First-principles data

HfC (space group P3m1)
functional: r²SCAN
average volume per atom: 15.7 A^3/atom

ordered SnS<sub>1.5</sub>Se<sub>0.5</sub> (space group P3m1)
functional: r2SCAN+rVV10
calculated E<sub>g</sub>^dir: 1.323 eV